{"compound": "WMoO6", "space_group": "P4mm", "system": "Ta substituting for W, 1 in 4", "method": "DFT (LDA)", "cell parameter a [angstrom]": 5.299, "c-axis length [angstrom]": 3.904, "average nearest-neighbor distance at the 6-coordinate dopant site [angstrom]": 1.962, "volumetric strain based on volume per atom [%]": 0.888}
{"compound": "NbTaLiKO₆", "space_group": "R3", "method": "DFT-PBEsol", "cell parameter a [angstrom]": 5.558, "c-axis length [angstrom]": 13.94}
{"compound": "CSi₂", "space_group": "C2/m", "system": "As_{Si} (next to 1 C), doped with 4.17% arsenic", "method": "DFT-PBE", "cell parameter a [angstrom]": 11.31, "cell length b [angstrom]": 3.274, "c-axis length [angstrom]": 4.871, "mean dopant–nearest-neighbour distance [angstrom]": 2.109, "volumetric strain based on volume per atom [%]": 0.985}
{"compound": "PbSe", "system": "thin (110)-oriented layer, slab thickness of about 15 Å", "method": "DFT (LDA)", "cell parameter a [angstrom]": 4.265, "cell length b [angstrom]": 6.031, "average nearest-neighbour interatomic distance [angstrom]": 2.929, "vertical distance between the top and bottom atoms [angstrom]": 12.76}